{"formula": "ZrNbAlGa3", "sg": "R3m", "xc": "PBEsol", "compression modulus [GPa]": 137}